First-principles data

At the PBE level, hexagonal Ce2Co3Si [P6_3/mmc, no. 194] shows a net spin moment of 0.00 μ_B/atom.
At the PBE level, rhombohedral Fe3CoSi4 [R3, no. 146] shows a net spin moment of 0.32 μ_B/atom.